DFT results

Calculations on hafnium incorporated on the tantalum sublattice (HfTa) in tetragonal ordered Ta0.5Nb0.5W3 [P4/mmm] (1 in 4) with WC (remark: doubtful: it includes the strain energy of another functional's geometry) yield a ΔE_sub of 0.38 eV. Calculations on germanium incorporated on the niobium sublattice (GeNb) in tetragonal lanthanum niobate (1 in 8) with r²SCAN yield a lattice constant a of 5.389 Å, a cell length c of 11.65 Å, a mean distance between the dopant and its 4 nearest neighbours of 1.778 Å and a ΔV/V (per-atom volumes) of -0.459 %. Calculations on the (11-20) surface of KCdBiCl6 [P312] (13.8 Å film) with HSE12s yield a CBM depth below vacuum of 3.39 eV. With optPBE-vdW, we obtain for sulfur incorporated on the selenium sublattice (SSe) in rhombohedral RbPt2Se3 [R-3m] (1 in 12) (remark: doubtful: it includes the strain energy of another functional's geometry) a ΔE_sub of -0.25 eV. Calculations on Nb6TeSe [Pm-3] with mBEEF yield a V/N of 17.2 Å³ per atom. Calculations on manganese incorporated on the silicon sublattice (MnSi) (next to 3 Ge and 1 Sn) in trigonal Sn5Ge4Si3 [P3m1] (1 in 9) with MACE-MPA-0 (machine-learned potential) yield a ΔE_sub of 0.80 eV. Calculations on a neutral tellurium vacancy (VTe) (6-fold site) in rhombohedral ScAgTe2 [R3m] (28-atom cell, from the pure elements) with HSE (remark: doubtful: it includes the strain energy of another functional's geometry) yield a formation enthalpy of 2.36 eV. Calculations on gold incorporated on the cobalt sublattice (AuCo) in tetragonal CaCoSb2 [P4/nmm] (1 in 8) with r²SCAN yield a ΔE_sub of -0.38 eV. With GGA-PBEsol, we obtain for the (001) surface of CrPd2Au6 [C2/m] (18.2 Å film) (remark: not the ground state) a theoretical band gap Eg of 0.00 eV. With HISS, we obtain for the (110) surface of MgVRu2 [P4/mmm] (4.2 Å film) a theoretical band gap Eg of 0.00 eV. Calculations on the (11-20) surface of rhombohedral ordered MgSe0.5Te0.5 [R3m] (19.7 Å film) with HSE yield a theoretical smallest valence-to-conduction band gap at the same k-point of 2.931 eV. Calculations on neutral interstitial platinum (Pt_i) in monoclinic Rb2PtAs2 [C2/c] (30-atom cell) with r2SCAN+D3(BJ) yield a theoretical maximum bandgap in the neighbourhood of the Fermi energy of 0.547 eV and a theoretical E_gap (HOMO-LUMO) of 0.547 eV. Calculations on Co substituting for Pt (site 3 of 4) in TiPt4Pd3Si8 [Pm] (1 in 8) with TM (remark: doubtful: it includes the strain energy of another functional's geometry) yield a ΔE_sub of 0.43 eV. Calculations on indium incorporated on the antimony sublattice (InSb) in tetragonal Hf2Ti2BiSb [I4mm] (1 in 5) with r²SCAN yield a near-Fermi-level density of states (DOS, window half-width ≈ 0.4 eV) of 0.645 states/eV per atom. With SG4, we obtain for a neutral Ag vacancy in Ag2TcI6 [R-3] (36-atom cell) a near-Fermi-level density of states (DOS, window half-width ≈ 0.4 eV) of 0.896 states/eV per atom. With rev-vdW-DF2, we obtain for a neutral palladium vacancy (VPd) (11-fold site) in triclinic Pd8As2P [P-1] (33-atom cell, from the pure elements) (remark: doubtful: it includes the strain energy of another functional's geometry) a formation enthalpy of 0.41 eV.